Relaxed structures from a DFT study of an O vacancy near the interface of nitrided SiO2 on 4H-SiC(11-20)

They can include metastable forms and reference structures, such as a clean host or a free molecule. Learned potentials proposed many of the starting structures, and made any amorphous part.

A periodic cell (C136H8N24O119Si214, charge +2), relaxed in HSE06:
501
Lattice="10.6618 10.0772 0 -10.6618 10.0772 0 0.2082 1.0451 27.3764" pbc="T T T"
Si -8.031 10.246 0.614
Si 2.632 10.245 0.615
C -7.94 12.207 0.581
C 2.722 12.206 0.582
Si 0.949 2.882 0.654
Si -0.711 5.388 0.692
Si -4.466 7.816 0.726
Si 6.198 7.815 0.729
C -4.361 9.69 0.719
C 6.301 9.688 0.719
Si -2.651 10.481 0.741
Si 8.011 10.48 0.739
Si 0.95 12.959 0.656
Si -0.709 15.464 0.696
Si 4.59 5.283 0.798
Si 0.938 7.842 0.788
Si -4.4 12.93 0.801
Si 6.263 12.93 0.801
Si 4.589 15.36 0.797
Si 0.938 17.919 0.789
N -4.453 4.602 0.918
N 0.872 4.642 0.871
N -6.034 7.033 0.93
N 4.63 7.033 0.929
N -0.647 7.135 0.919
N -9.656 9.603 0.873
N 1.006 9.603 0.872
N -2.816 12.227 0.932
N 7.846 12.226 0.932
N -4.452 14.68 0.92
N 0.874 14.719 0.874
N -0.647 17.211 0.923
C 0.039 2.127 2.147
C -1.729 4.667 2.135
C -7.044 9.658 2.142
C 3.618 9.657 2.142
C 0.038 12.205 2.148
C -1.729 14.745 2.138
Si 0.074 0.239 2.184
Si -1.752 2.777 2.188
C 3.58 4.64 2.236
Si -3.498 5.284 2.21
Si 1.817 5.272 2.214
C -3.455 7.171 2.165
C 1.878 7.152 2.235
C 7.208 7.17 2.169
Si -7.014 7.751 2.221
Si -1.68 7.798 2.191
Si 3.648 7.75 2.221
C -1.7 9.7 2.168
C 8.962 9.7 2.168
Si -5.288 10.34 2.212
Si 0.074 10.315 2.183
Si 5.374 10.34 2.212
Si -7.082 12.82 2.213
Si 3.58 12.82 2.214
Si -1.753 12.854 2.189
C 3.58 14.717 2.236
Si 1.818 15.35 2.217
Si -3.498 15.361 2.212
C 1.877 17.23 2.237
Si -1.68 17.875 2.195
C -5.319 12.222 2.262
C 5.343 12.221 2.262
Si 0.916 2.752 3.728
Si -0.841 5.283 3.729
Si -4.363 7.798 3.738
Si 6.3 7.798 3.74
C -4.376 9.691 3.739
C 6.287 9.69 3.74
Si -7.944 10.295 3.716
Si -2.594 10.326 3.739
Si 2.717 10.295 3.716
Si 8.068 10.326 3.738
C -7.972 12.194 3.739
C 2.69 12.194 3.738
Si 0.916 12.829 3.729
Si -0.841 15.36 3.733
C 0.933 4.644 3.759
C -4.379 4.66 3.77
Si 4.494 5.274 3.769
C -6.143 7.175 3.779
C -0.83 7.184 3.76
C 4.52 7.174 3.779
Si 0.957 7.793 3.76
C -9.724 9.686 3.753
C 0.938 9.686 3.752
C -2.601 12.228 3.763
C 8.061 12.227 3.762
Si -4.392 12.844 3.771
Si 6.27 12.844 3.77
C -4.378 14.738 3.773
C 0.932 14.721 3.761
Si 4.494 15.351 3.769
C -0.829 17.26 3.765
Si 0.958 17.871 3.763
Si 0.059 0.241 5.286
C 0.048 2.133 5.284
Si -1.724 2.763 5.291
C 3.603 4.641 5.299
C -1.724 4.652 5.279
Si -3.497 5.285 5.292
Si 1.827 5.274 5.287
C -3.486 7.178 5.283
C 1.844 7.171 5.295
C 7.178 7.178 5.287
Si -7.042 7.798 5.295
Si -1.712 7.801 5.287
Si 3.62 7.797 5.293
C -7.049 9.687 5.272
C -1.718 9.69 5.284
C 3.614 9.686 5.271
C 8.945 9.689 5.284
Si -5.27 10.317 5.274
Si 0.058 10.317 5.285
Si 5.392 10.317 5.273
C -5.283 12.212 5.297
C 0.047 12.211 5.284
C 5.378 12.211 5.296
Si -7.064 12.828 5.277
Si -1.724 12.839 5.293
Si 3.598 12.828 5.276
C -1.724 14.729 5.284
C 3.602 14.718 5.298
Si -3.497 15.361 5.295
Si 1.827 15.351 5.288
C 1.842 17.248 5.299
Si -1.712 17.879 5.291
Si 0.94 2.759 6.814
C 0.942 4.646 6.827
C -4.389 4.651 6.83
Si -0.831 5.283 6.812
Si 4.496 5.278 6.825
C -6.158 7.174 6.835
C -0.824 7.176 6.824
C 4.506 7.174 6.835
Si -4.382 7.801 6.811
Si 0.95 7.798 6.819
Si 6.279 7.801 6.811
C -9.715 9.687 6.833
C -4.386 9.689 6.816
C 0.946 9.687 6.831
C 6.277 9.688 6.816
Si -7.94 10.319 6.812
Si -2.61 10.321 6.815
Si 2.719 10.318 6.81
Si 8.052 10.323 6.812
C -7.947 12.211 6.825
C -2.617 12.216 6.833
C 2.713 12.211 6.824
C 8.046 12.215 6.831
Si -4.393 12.839 6.822
Si 0.939 12.834 6.815
Si 6.269 12.841 6.82
C -4.388 14.729 6.835
C 0.94 14.723 6.83
Si -0.83 15.358 6.817
Si 4.497 15.355 6.822
C -0.823 17.252 6.834
Si 0.952 17.876 6.823
C -3.49 7.177 8.346
Si -1.715 7.799 8.348
Si -5.276 10.322 8.343
Si 5.383 10.324 8.338
Si -1.718 17.88 8.349
C 0.05 2.134 8.359
Si -1.725 2.763 8.357
C -1.722 4.65 8.355
C 3.608 4.649 8.364
Si -3.496 5.285 8.352
Si 1.831 5.279 8.353
C 1.842 7.174 8.353
C 7.174 7.176 8.353
Si -7.045 7.802 8.361
Si 3.613 7.801 8.357
C -7.053 9.691 8.36
C -1.719 9.689 8.357
C 3.609 9.69 8.358
C 8.945 9.688 8.358
Si 0.056 10.317 8.364
C -5.283 12.216 8.357
C 0.049 12.211 8.36
C 5.378 12.216 8.354
Si -7.059 12.838 8.359
Si -1.726 12.835 8.36
Si 3.603 12.838 8.356
C -1.723 14.726 8.366
C 3.605 14.726 8.361
Si -3.497 15.36 8.358
Si 1.832 15.356 8.352
C 1.84 17.251 8.363
Si 0.059 20.398 8.364
Si 0.933 2.758 9.891
C 0.941 4.645 9.892
C -4.387 4.655 9.892
Si -0.834 5.28 9.885
Si 4.498 5.282 9.889
C -6.151 7.18 9.903
C -0.82 7.173 9.881
C 4.511 7.179 9.903
Si -4.373 7.803 9.874
Si 0.955 7.795 9.879
Si 6.278 7.807 9.867
C -9.714 9.686 9.923
C -4.384 9.692 9.877
C 0.946 9.686 9.918
C 6.277 9.692 9.875
Si -7.936 10.32 9.899
Si -2.607 10.318 9.886
Si 2.719 10.318 9.895
Si 8.05 10.331 9.873
C -7.952 12.214 9.91
C -2.621 12.215 9.905
C 2.709 12.213 9.908
C 8.041 12.218 9.902
Si -4.399 12.84 9.881
Si 0.933 12.828 9.892
Si 6.264 12.847 9.877
C -4.386 14.732 9.903
C 0.939 14.72 9.897
Si -0.833 15.347 9.894
Si 4.502 15.361 9.882
C -0.814 17.246 9.904
Si 0.966 17.879 9.889
C 0.04 2.133 11.433
Si -1.739 2.766 11.437
C -1.733 4.651 11.433
C 3.622 4.658 11.43
Si -3.505 5.291 11.42
Si 1.833 5.27 11.417
C -3.482 7.185 11.405
C 1.849 7.176 11.405
C 7.176 7.184 11.419
Si -7.022 7.803 11.441
Si -1.695 7.796 11.41
Si 3.62 7.802 11.431
C -1.72 9.69 11.429
C 3.607 9.697 11.445
C 8.938 9.702 11.431
Si -5.263 10.323 11.402
Si 5.384 10.334 11.388
C -5.285 12.227 11.414
C 0.04 12.204 11.436
C 5.378 12.23 11.412
Si -7.074 12.843 11.446
Si -1.741 12.815 11.44
Si 3.591 12.843 11.44
C 3.622 14.736 11.423
Si 1.845 15.345 11.407
Si -3.512 15.359 11.432
C 1.85 17.253 11.422
Si -1.722 17.901 11.378
C -7.051 9.698 11.451
Si 0.056 10.302 11.464
C -1.734 14.721 11.458
Si 0.062 20.396 11.461
Si -0.818 5.289 12.944
C -0.771 7.174 12.942
Si 6.268 7.817 12.93
C -4.369 9.691 12.943
C 6.287 9.703 12.933
Si 8.034 10.371 12.942
Si -0.793 15.336 12.946
Si 0.892 2.731 12.992
C 0.931 4.629 12.963
Si 4.47 5.287 12.988
C -6.108 7.173 13.009
C 4.54 7.172 13.007
Si -4.338 7.796 12.959
Si 0.996 7.787 12.956
Si -7.946 10.342 12.994
Si -2.592 10.275 12.986
Si 2.707 10.335 12.989
C -7.998 12.223 13.031
C -2.66 12.19 13.007
C 2.668 12.221 13.028
C 8.015 12.238 13.014
Si -4.429 12.839 12.962
Si 0.896 12.781 12.989
Si 6.243 12.863 12.958
C -4.387 14.74 13.022
C 0.942 14.697 12.968
C 6.273 14.745 12.999
Si 4.501 15.37 12.966
C -0.737 17.228 13.015
Si 1.038 17.877 12.979
C 0.953 9.678 13.069
C 0.952 19.755 13.077
Si -1.871 18.056 14.13
N 2.014 7.107 14.222
N -5.441 12.219 14.244
N 5.23 12.217 14.239
N -0.09 2.012 14.306
N 3.49 4.627 14.3
N -3.334 7.141 14.256
N -1.648 9.58 14.331
N 8.989 9.641 14.294
N -0.09 12.081 14.323
N 3.521 14.694 14.282
N -3.332 17.219 14.263
N 2.015 17.163 14.26
Si 1.878 5.374 14.396
Si -1.724 7.812 14.418
Si -5.311 10.454 14.363
Si 5.344 10.46 14.362
Si 1.945 15.428 14.353
Si -1.672 2.782 14.52
C -1.663 4.676 14.533
Si -3.419 5.386 14.453
Si -7.054 7.821 14.482
Si 3.578 7.827 14.474
C -7.012 9.686 14.472
C 3.649 9.692 14.468
Si -1.7 12.745 14.482
Si 3.654 12.941 14.452
Si -7.023 12.952 14.461
C -1.653 14.712 14.538
Si -3.433 15.445 14.469
Si -0.044 20.436 14.549
Si -0.055 10.307 14.56
H -7.514 10.045 15.38
H 3.141 10.049 15.373
O -4.318 10.119 15.578
O 6.348 10.094 15.564
O 0.916 5.161 15.709
O -1.016 7.116 15.726
O 1.011 15.102 15.724
O -4.21 4.943 15.788
H -2.267 12.332 15.783
H 8.409 12.341 15.775
O -4.158 15.049 15.835
Si -0.681 5.509 15.908
O -6.483 7.322 15.908
O 4.184 7.325 15.893
Si -0.549 14.964 15.939
O -7.513 12.6 15.987
O 3.14 12.61 15.975
O 0.444 9.905 16.079
O 0.384 19.947 16.069
O 4.159 4.674 17.101
O 4.151 14.752 17.109
Si -4.275 10.019 17.163
Si 6.382 10.008 17.152
Si -4.936 15.136 17.243
Si 5.734 15.125 17.215
O -1.119 5.072 17.396
Si -6.026 7.595 17.435
Si 4.614 7.603 17.425
Si -7.326 13.393 17.408
Si 3.344 13.388 17.403
O -1.071 15.078 17.413
O -5.533 9.12 17.613
O 5.114 9.127 17.604
O -2.902 9.342 17.597
O 7.749 9.306 17.584
Si 0.529 9.962 17.719
O -4.256 11.502 17.75
O 6.421 11.486 17.741
Si 0.519 20.049 17.715
O -4.832 6.558 17.761
O 5.818 6.575 17.766
O 0.406 1.44 18.111
O 1.904 3.566 18.074
O 0.404 11.518 18.118
O 1.904 13.63 18.075
O -8.729 9.405 18.248
O -4.252 14.08 18.239
O 6.405 14.066 18.22
O 1.944 9.426 18.277
O 3.403 7.335 18.447
O -6.435 12.588 18.498
O 4.231 12.563 18.477
O 3.417 17.411 18.456
O -0.61 19.216 18.536
O -0.599 9.153 18.556
Si -4.831 12.643 18.71
Si 5.838 12.632 18.692
Si 0.941 2.662 19.013
Si -0.795 5.024 18.981
Si -2.147 9.28 19.018
Si 8.505 9.275 19.01
Si 0.975 12.705 19.032
Si -0.763 15.068 19.056
O 0.433 6.027 19.323
Si -7.924 8.504 19.339
O 0.441 16.101 19.325
O -0.357 3.529 19.407
Si 2.732 8.495 19.353
O -0.324 13.58 19.448
O -2.776 8.017 19.793
O -2.775 18.08 19.783
O -2.053 5.492 19.889
O -2.404 10.587 19.946
O 8.252 10.577 19.936
O -2.049 15.562 19.881
O -6.732 9.307 20.059
O 3.94 9.285 20.069
O -4.345 12.411 20.208
O 6.304 12.393 20.197
O -8.872 12.242 20.285
O 1.833 12.22 20.292
O 1.775 7.89 20.503
O 1.774 17.979 20.491
Si 0.65 6.769 20.751
Si -2.239 6.855 20.767
Si -2.241 16.932 20.772
Si 0.661 16.859 20.759
Si -3.46 11.284 20.967
Si 7.198 11.281 20.962
O -0.771 7.39 21.225
O -0.771 17.462 21.217
O 6.142 10.142 21.442
O -4.532 10.159 21.441
Si -6.113 9.782 21.474
Si 4.563 9.759 21.48
O -6.931 11.119 21.818
O 3.748 11.095 21.842
Si -8.323 11.915 21.759
Si 2.363 11.896 21.776
O 1.021 5.699 21.907
O 1.025 15.779 21.903
O -3.208 6.617 22.023
O -3.206 16.68 22.022
O -2.612 12.047 22.114
O 8.042 12.05 22.105
O -6.359 8.594 22.536
O 4.317 8.571 22.541
O -9.488 11.048 22.482
O 1.181 11.045 22.487
O -8.008 13.24 22.635
O 2.671 13.229 22.639
O -0.989 4.111 22.66
O -0.987 14.195 22.651
O -3.661 14.292 22.949
O 6.994 14.3 22.941
Si -2.349 3.278 23.041
Si -2.341 13.351 23.047
Si 0.173 5.148 23.178
Si 0.178 15.224 23.179
Si -3.828 5.8 23.293
Si -3.823 15.867 23.303
O -5.361 6.319 23.552
O 5.308 6.304 23.565
Si -5.728 7.892 23.845
Si 4.941 7.878 23.856
O -0.484 6.359 23.989
O -0.472 16.438 23.989
O -4.278 8.54 24.07
O 6.395 8.521 24.075
Si -9.646 10.847 24.08
Si 1.023 10.841 24.085
Si 2.32 3.392 24.203
O 1.204 4.538 24.248
Si 2.329 13.462 24.205
O 1.212 14.608 24.239
O 10.129 10.733 24.445
O -8.77 9.589 24.542
O 1.906 9.586 24.541
O -0.525 10.724 24.453
O -2.079 12.855 24.568
O 8.558 12.854 24.564
O -2.973 5.988 24.664
O -2.958 16.059 24.664
O -9.011 12.137 24.822
O 1.656 12.133 24.824
O -3.1 10.52 25.028
O 7.557 10.514 25.028
Si -1.569 6.659 25.125
O -6.668 8.233 25.13
O 4.004 8.228 25.139
O -1.784 8.256 25.059
O -7.064 13.824 25.108
O 3.602 13.824 25.11
Si -1.558 16.736 25.128
O -1.776 18.332 25.062
Si -3.237 8.933 25.21
Si 7.432 8.928 25.215
Si -1.77 11.407 25.205
Si 8.883 11.41 25.201
Si -7.821 9.177 25.78
Si 2.848 9.173 25.784
O -1.129 6.131 26.591
O -3.76 8.406 26.637
O 6.91 8.4 26.642
O -7.278 10.49 26.629
O 3.388 10.489 26.631
Si -6.619 14.071 26.637
Si 4.045 14.07 26.639
O -1.12 16.206 26.593
H 0.416 3.617 26.796
O 1.89 8.371 26.811
O -1.501 11.406 26.791
O 9.156 11.407 26.787
H 0.418 13.696 26.797
O 1.887 18.449 26.812
O 4.115 5.618 26.868
O -5.069 13.551 26.851
O 5.593 13.55 26.852
O 4.114 15.695 26.868
H -4.691 11.081 27.204
H 5.971 11.078 27.205

A periodic cell (C136H8N24O119Si214, charge +1, net moment 1 μB), relaxed in HSE06:
501
Lattice="10.6618 10.0772 0 -10.6618 10.0772 0 0.2082 1.0451 27.3764" pbc="T T T"
Si -8.03 10.246 0.616
Si 2.631 10.247 0.616
C -7.94 12.207 0.582
C 2.721 12.208 0.582
Si 0.949 2.881 0.656
Si -0.711 5.388 0.694
Si -4.464 7.816 0.728
Si 6.198 7.815 0.729
C -4.36 9.689 0.719
C 6.302 9.689 0.72
Si -2.65 10.481 0.74
Si 8.012 10.481 0.742
Si 0.949 12.959 0.656
Si -0.711 15.465 0.696
Si 4.59 5.282 0.798
Si 0.937 7.843 0.787
Si -4.4 12.929 0.802
Si 6.262 12.929 0.802
Si 4.59 15.36 0.799
Si 0.938 17.919 0.789
N -4.452 4.602 0.918
N 0.873 4.642 0.87
N -6.033 7.033 0.928
N 4.63 7.033 0.928
N -0.647 7.135 0.919
N -9.656 9.603 0.873
N 1.005 9.604 0.872
N -2.816 12.227 0.932
N 7.846 12.226 0.932
N -4.452 14.679 0.919
N 0.872 14.719 0.871
N -0.647 17.211 0.921
C 0.038 2.126 2.147
C -1.728 4.666 2.135
C -7.043 9.656 2.141
C 3.619 9.656 2.141
C 0.038 12.204 2.148
C -1.729 14.744 2.136
Si 0.075 0.237 2.186
Si -1.753 2.776 2.19
C 3.58 4.639 2.235
Si -3.498 5.282 2.212
Si 1.817 5.271 2.216
C -3.454 7.169 2.165
C 1.878 7.152 2.232
C 7.208 7.169 2.167
Si -7.013 7.75 2.222
Si 3.648 7.75 2.221
Si -1.68 7.797 2.193
C -1.7 9.699 2.167
C 8.963 9.699 2.169
Si -5.287 10.339 2.214
Si 0.074 10.315 2.185
Si 5.375 10.339 2.214
Si -7.082 12.819 2.215
Si 3.58 12.819 2.215
Si -1.753 12.853 2.19
C 3.58 14.716 2.236
Si 1.817 15.349 2.217
Si -3.498 15.359 2.212
C 1.878 17.229 2.234
Si -1.68 17.874 2.195
C -5.319 12.221 2.262
C 5.343 12.221 2.262
Si 0.916 2.75 3.731
Si -0.84 5.281 3.732
Si -4.362 7.796 3.74
Si 6.3 7.796 3.741
C -4.375 9.688 3.739
C 6.287 9.688 3.74
Si -7.943 10.293 3.718
Si -2.594 10.324 3.74
Si 2.718 10.293 3.718
Si 8.068 10.324 3.742
C -7.971 12.192 3.738
C 2.69 12.192 3.738
Si 0.916 12.827 3.731
Si -0.84 15.358 3.733
C 0.933 4.643 3.759
C -4.378 4.658 3.77
Si 4.494 5.272 3.771
C -6.142 7.173 3.778
C -0.829 7.182 3.76
C 4.52 7.173 3.778
Si 0.958 7.792 3.761
C -9.723 9.685 3.752
C 0.938 9.685 3.752
C -2.6 12.226 3.762
C 8.062 12.226 3.762
Si -4.392 12.842 3.772
Si 6.27 12.842 3.772
C -4.378 14.736 3.771
C 0.933 14.72 3.759
Si 4.494 15.35 3.771
C -0.829 17.259 3.763
Si 0.959 17.869 3.763
Si 0.059 0.238 5.288
C 0.048 2.131 5.283
Si -1.724 2.76 5.294
C -1.723 4.649 5.279
C 3.603 4.638 5.297
Si -3.497 5.282 5.295
Si 1.827 5.271 5.289
C -3.484 7.175 5.282
C 1.844 7.168 5.294
C 7.178 7.175 5.284
Si -7.041 7.795 5.296
Si -1.711 7.798 5.29
Si 3.621 7.795 5.295
C -7.048 9.684 5.271
C -1.717 9.687 5.283
C 3.614 9.684 5.271
C 8.945 9.687 5.285
Si -5.269 10.314 5.276
Si 0.059 10.315 5.288
Si 5.393 10.314 5.277
C -5.283 12.209 5.296
C 0.048 12.208 5.283
C 5.379 12.209 5.296
Si -7.064 12.825 5.279
Si -1.724 12.837 5.294
Si 3.598 12.825 5.279
C -1.723 14.726 5.28
C 3.603 14.715 5.297
Si 1.827 15.348 5.289
Si -3.497 15.359 5.296
C 1.844 17.245 5.296
Si -1.711 17.876 5.292
Si 0.94 2.755 6.817
C -4.388 4.648 6.83
C 0.942 4.643 6.827
Si -0.831 5.278 6.816
Si 4.497 5.274 6.826
C -6.156 7.171 6.833
C -0.823 7.172 6.824
C 4.507 7.171 6.833
Si -4.38 7.797 6.813
Si 0.952 7.794 6.821
Si 6.281 7.797 6.814
C -9.714 9.683 6.832
C -4.384 9.685 6.816
C 0.948 9.683 6.83
C 6.278 9.685 6.817
Si -7.94 10.315 6.814
Si -2.608 10.318 6.818
Si 2.722 10.314 6.814
Si 8.054 10.319 6.818
C -7.947 12.208 6.824
C -2.616 12.212 6.832
C 2.715 12.207 6.824
C 8.047 12.212 6.833
Si -4.392 12.836 6.824
Si 0.94 12.831 6.817
Si 6.27 12.836 6.824
C -4.388 14.725 6.831
C 0.941 14.72 6.827
Si -0.83 15.355 6.816
Si 4.498 15.352 6.825
C -0.823 17.249 6.829
Si 0.953 17.872 6.823
C -3.487 7.172 8.345
C 7.175 7.172 8.35
Si -5.274 10.318 8.346
Si 5.387 10.319 8.345
C 0.051 2.13 8.358
Si -1.724 2.757 8.364
C -1.722 4.644 8.356
C 3.607 4.645 8.361
Si -3.495 5.28 8.355
Si 1.831 5.275 8.355
C 1.843 7.17 8.352
Si -7.044 7.797 8.362
Si -1.713 7.795 8.351
Si 3.616 7.796 8.36
C -7.051 9.686 8.358
C -1.717 9.684 8.357
C 3.611 9.686 8.358
C 8.946 9.684 8.36
Si 0.058 10.314 8.367
C -5.283 12.212 8.355
C 0.051 12.207 8.358
C 5.38 12.211 8.355
Si -7.058 12.834 8.361
Si -1.725 12.831 8.363
Si 3.604 12.833 8.361
C -1.722 14.722 8.358
C 3.607 14.722 8.361
Si -3.496 15.356 8.357
Si 1.833 15.352 8.354
C 1.842 17.247 8.355
Si -1.714 17.874 8.354
Si 0.06 20.393 8.368
Si 0.933 2.751 9.895
C -4.386 4.649 9.892
C 0.94 4.639 9.891
Si -0.836 5.273 9.891
Si 4.499 5.278 9.888
C -6.147 7.175 9.9
C -0.818 7.167 9.882
C 4.514 7.175 9.9
Si -4.371 7.798 9.875
Si 0.958 7.791 9.882
Si 6.286 7.8 9.875
C -9.712 9.681 9.921
C -4.382 9.686 9.876
C 0.949 9.681 9.918
C 6.281 9.686 9.878
Si -7.936 10.314 9.901
Si -2.605 10.314 9.89
Si 2.723 10.313 9.9
Si 8.055 10.32 9.889
C -7.95 12.209 9.909
C -2.62 12.21 9.905
C 2.712 12.209 9.909
C 8.043 12.21 9.906
Si -4.396 12.836 9.882
Si 0.934 12.825 9.894
Si 6.267 12.839 9.882
C -4.387 14.726 9.895
C 0.94 14.716 9.892
Si -0.834 15.346 9.888
Si 4.503 15.356 9.886
C -0.816 17.243 9.895
Si 0.963 17.871 9.884
C 0.042 2.125 11.433
Si -1.74 2.747 11.45
C -1.736 4.639 11.437
C 3.619 4.653 11.424
Si -3.507 5.284 11.425
Si 1.833 5.264 11.417
C -3.479 7.18 11.404
C 1.853 7.171 11.403
C 7.183 7.179 11.414
Si -7.021 7.797 11.439
Si -1.692 7.794 11.412
Si 3.63 7.797 11.435
C -7.047 9.693 11.447
C -1.718 9.688 11.431
C 3.613 9.693 11.446
C 8.944 9.69 11.437
Si -5.26 10.32 11.403
Si 5.395 10.324 11.4
C -5.281 12.222 11.413
C 0.042 12.201 11.432
C 5.382 12.223 11.414
Si -7.07 12.839 11.446
Si -1.74 12.814 11.446
Si 3.594 12.838 11.445
C -1.737 14.713 11.436
C 3.623 14.731 11.425
Si 1.842 15.34 11.41
Si -3.512 15.358 11.425
C 1.857 17.247 11.406
Si -1.704 17.884 11.406
Si 0.059 10.302 11.466
Si 0.061 20.387 11.466
Si -0.816 5.281 12.944
C -0.767 7.167 12.941
Si 6.303 7.805 12.949
C -4.363 9.69 12.942
C 6.294 9.693 12.942
Si -0.804 15.343 12.923
Si 0.891 2.718 12.995
C 0.931 4.62 12.962
Si 4.473 5.285 12.98
C -6.102 7.17 13.005
C 4.554 7.169 13.002
Si -4.334 7.794 12.958
Si 1 7.784 12.955
Si -7.947 10.337 12.991
Si -2.586 10.287 12.995
Si 2.71 10.333 12.99
Si 8.061 10.313 12.984
C -7.996 12.219 13.028
C -2.646 12.198 13.024
C 2.668 12.218 13.027
C 8.019 12.206 13.028
Si -4.418 12.839 12.963
Si 0.894 12.784 12.991
Si 6.249 12.849 12.964
C -4.398 14.733 13.003
C 0.936 14.693 12.962
C 6.271 14.736 13.002
Si 4.491 15.365 12.976
C -0.744 17.228 12.959
Si 1.024 17.871 12.956
C 0.955 9.674 13.068
C 0.957 19.751 13.07
N 2.019 7.102 14.217
N -5.439 12.217 14.24
N 5.223 12.217 14.238
N 2.022 17.181 14.228
N -0.088 1.995 14.308
N 3.491 4.623 14.293
N -3.329 7.136 14.252
N -1.645 9.576 14.332
N 9.014 9.575 14.321
N -0.086 12.076 14.311
N 3.497 14.7 14.289
N -3.332 17.204 14.256
Si -1.759 17.917 14.342
Si -3.415 5.381 14.448
Si 1.881 5.369 14.391
Si -1.719 7.811 14.415
Si -5.309 10.455 14.359
Si 5.346 10.458 14.361
Si -3.439 15.446 14.443
Si 1.908 15.449 14.363
Si -1.668 2.767 14.522
C -1.66 4.667 14.532
Si -7.058 7.824 14.469
Si 3.587 7.82 14.463
C -7.007 9.687 14.467
C 3.652 9.685 14.467
Si -1.673 12.801 14.509
Si -7.02 12.95 14.456
Si 3.646 12.946 14.452
C -1.675 14.735 14.506
Si -0.056 10.317 14.556
Si -0.052 20.408 14.553
H -7.512 10.043 15.373
H 3.142 10.039 15.372
O -4.316 10.12 15.576
O 6.348 10.119 15.573
O 0.919 5.158 15.707
O -1.014 7.111 15.724
O 0.925 15.251 15.701
O -4.202 4.946 15.788
H 8.418 12.343 15.787
H -2.245 12.357 15.796
O -4.177 15.023 15.807
Si -0.678 5.504 15.901
O -6.493 7.326 15.902
O 4.183 7.316 15.884
Si -0.667 15.452 15.861
O -7.512 12.602 15.984
O 3.148 12.608 15.98
O 0.445 9.906 16.077
O 0.415 19.952 16.077
O 4.16 4.677 17.1
O 4.154 14.764 17.101
Si -4.277 10.019 17.159
Si 6.372 10.017 17.157
Si -4.928 15.131 17.22
Si 5.735 15.134 17.208
O -1.114 5.073 17.395
Si -6.033 7.6 17.425
Si 4.618 7.593 17.412
Si -7.324 13.399 17.401
Si 3.337 13.407 17.397
O -1.154 15.335 17.373
O -5.539 9.124 17.608
O 5.111 9.118 17.595
O -2.906 9.34 17.601
O 7.745 9.333 17.597
Si 0.533 9.976 17.714
Si 0.526 20.056 17.717
O -4.833 6.568 17.753
O 5.825 6.569 17.751
O -4.256 11.497 17.757
O 6.384 11.487 17.77
O 1.896 13.669 18.05
O 0.414 1.45 18.111
O 1.909 3.576 18.076
O 0.411 11.529 18.112
O -4.251 14.08 18.23
O 6.401 14.076 18.218
O -8.729 9.414 18.269
O 1.945 9.429 18.278
O 3.401 7.326 18.432
O -6.436 12.589 18.493
O 4.211 12.597 18.499
O 3.418 17.415 18.458
O -0.597 9.171 18.559
O -0.611 19.244 18.55
Si -4.831 12.648 18.702
Si 5.819 12.654 18.703
Si 0.946 2.671 19.01
Si -0.792 5.028 18.977
Si -2.145 9.293 19.017
Si 8.505 9.312 19.018
Si 0.924 12.771 18.982
Si -0.806 15.169 18.972
O 0.435 6.033 19.322
Si -7.92 8.504 19.346
Si 2.738 8.488 19.338
O -0.398 13.65 19.295
O 0.435 16.14 19.324
O -0.351 3.537 19.412
O -2.767 8.031 19.801
O -2.779 18.135 19.816
O -2.048 5.501 19.889
O -2.406 10.599 19.948
O 8.249 10.621 19.937
O -2.059 15.618 19.884
O -6.722 9.307 20.061
O 3.957 9.262 20.053
O -4.355 12.419 20.207
O 6.299 12.435 20.209
O -8.869 12.253 20.287
O 1.732 12.33 20.299
O 1.786 7.889 20.499
O 1.789 17.984 20.51
Si 0.657 6.773 20.748
Si -2.231 6.864 20.766
Si 0.657 16.874 20.76
Si -2.238 16.974 20.782
Si -3.465 11.297 20.962
Si 7.19 11.313 20.961
O -0.763 7.393 21.229
O -0.764 17.494 21.233
O -4.53 10.169 21.447
O 6.124 10.182 21.441
Si -6.109 9.788 21.474
Si 4.545 9.793 21.456
O 3.707 11.132 21.742
Si 2.324 11.942 21.741
O -6.933 11.121 21.821
Si -8.322 11.921 21.757
O 1.028 5.704 21.908
O 1.016 15.789 21.904
O -3.2 6.623 22.024
O -3.198 16.714 22.037
O -2.624 12.063 22.115
O 8.039 12.064 22.116
O -6.354 8.601 22.539
O -9.489 11.057 22.483
O 1.172 11.066 22.477
O 4.299 8.635 22.552
O -8.005 13.244 22.637
O 2.668 13.245 22.639
O -0.987 4.124 22.666
O -0.989 14.197 22.655
O -3.665 14.319 22.946
Si -2.347 3.289 23.049
Si -2.351 13.367 23.045
O 6.996 14.31 22.951
Si 0.178 5.158 23.179
Si 0.172 15.233 23.177
Si -3.823 5.811 23.294
Si -3.83 15.895 23.3
O 5.298 6.338 23.545
O -5.357 6.326 23.553
Si -5.725 7.899 23.846
Si 4.933 7.912 23.846
O -0.474 6.371 23.992
O -0.488 16.441 23.99
O -4.273 8.543 24.072
O 6.388 8.546 24.073
Si -9.645 10.853 24.079
Si 1.017 10.858 24.073
Si 2.322 3.396 24.203
O 1.208 4.545 24.249
Si 2.324 13.476 24.203
O 1.208 14.624 24.241
O -0.532 10.745 24.441
O 10.13 10.738 24.448
O -8.768 9.595 24.541
O 1.894 9.602 24.536
O -2.1 12.868 24.569
O 8.566 12.864 24.572
O -2.967 6.001 24.664
O -2.978 16.079 24.673
O -9.011 12.142 24.823
O 1.649 12.146 24.82
O -3.104 10.526 25.029
O 7.558 10.526 25.034
Si -1.562 6.669 25.126
O -6.666 8.238 25.131
O 3.995 8.242 25.134
O -1.778 8.267 25.062
O -7.062 13.826 25.108
O 3.598 13.83 25.11
Si -1.569 16.744 25.131
O -1.78 18.342 25.061
Si -3.233 8.939 25.212
Si 7.428 8.94 25.215
Si -1.777 11.42 25.201
Si 8.887 11.419 25.206
Si -7.821 9.18 25.779
Si 2.837 9.185 25.777
O -1.126 6.135 26.591
O -3.757 8.408 26.637
O 6.906 8.406 26.639
O -7.278 10.493 26.629
O 3.382 10.497 26.628
Si -6.619 14.071 26.639
Si 4.043 14.072 26.64
O -1.127 16.211 26.593
H 0.417 3.618 26.797
O 1.883 8.379 26.805
O -1.504 11.412 26.787
O 9.16 11.41 26.791
H 0.417 13.696 26.797
O 1.887 18.452 26.809
O 4.115 5.618 26.868
O -5.069 13.551 26.852
O 5.592 13.551 26.852
O 4.114 15.697 26.869
H -4.691 11.08 27.205
H 5.972 11.08 27.206
